* Ti-Ir compound Ti$_{4}$Ir$_{3}$ in R-3: r2SCAN density of states within about 0.4 eV of the Fermi level 0.966 states/eV per atom
* Au-In-Sn compound Au$_{4}$In$_{5}$Sn$_{3}$ in Cm: PBEsol density of states within about 0.4 eV of the Fermi level 0.347 states/eV per atom
* Sc$_{2}$SbBi in R-3m, neutral Sc vacancy, simulation box of 28 atoms: WC density of states within about 0.4 eV of the Fermi level 0.339 states/eV per atom
* SrNiGe3 in I4mm, neutral Ge vacancy (6-fold site), 25-atom cell: PBEsol density of states within about 0.4 eV of the Fermi level 0.388 states/eV per atom
* Sr$_{3}$HfAl$_{2}$O$_{9}$ (strontium hafnium aluminum oxide) in P-3m1, neutral Sr vacancy (site 2 of 2), simulation box of 45 atoms: LDA density of states within about 0.4 eV of the Fermi level 0.691 states/eV per atom
* WCrCo2 in P4/mmm, neutral C interstitial, 32-atom cell: HISS density of states within about 0.4 eV of the Fermi level 0.287 states/eV per atom
* Nb$_{2}$MoN$_{3}$ (niobium molybdenum nitride) in P-6m2, neutral Mo vacancy, simulation box of 48 atoms: r2SCAN+SOC density of states within about 0.4 eV of the Fermi level 0.315 states/eV per atom
* La-Pd-Zn compound La$_{2}$PdZn in P2$_{1}$/m, Zn-site Mg, 1 in every 8 substituted: PBEsol density of states within about 0.4 eV of the Fermi level 0.984 states/eV per atom
* Nb-Mo compound NbMo$_{8}$ in I4/mmm, neutral Nb on the Mo site (next to 8 Mo), simulation box of 27 atoms: r2SCAN+rVV10 density of states within about 0.4 eV of the Fermi level 0.556 states/eV per atom
* Mg-Au-Zn-Ga compound Mg$_{11}$AuZn$_{2}$Ga$_{2}$ in P1, dopants far apart: PBEsol density of states within about 0.4 eV of the Fermi level 0.375 states/eV per atom
* PdTe$_{2}$ (palladium telluride) in Pnma: r2SCAN+SOC density of states within about 0.4 eV of the Fermi level 0.439 states/eV per atom
* Hf$_{4}$TiCN$_{4}$ in I4/m, neutral C interstitial, simulation box of 30 atoms: TM density of states within about 0.4 eV of the Fermi level 0.323 states/eV per atom
* Nb-V-Pd compound Nb$_{2}$VPd$_{9}$ in P4/mmm, neutral B interstitial, simulation box of 24 atoms: PBEsol density of states within about 0.4 eV of the Fermi level 0.987 states/eV per atom, spin polarisation near the Fermi level 26.53 %, net spin moment of the cell 5.517 μB, largest spin moment on one atom 1.462 μB
* keithconnite (Pd$_{20}$Te$_{7}$): HSE03 density of states within about 0.4 eV of the Fermi level 0.356 states/eV per atom
* YRh$_{6}$Si$_{4}$ (yttrium rhodium silicide) in P-6m2, neutral Rh vacancy (4-fold site), simulation box of 33 atoms: HISS density of states within about 0.4 eV of the Fermi level 0.248 states/eV per atom
* Yb-Rh-In compound YbRhIn$_{5}$ in P4/mmm: HSE12s (remark: doubtful) density of states within about 0.4 eV of the Fermi level 0.329 states/eV per atom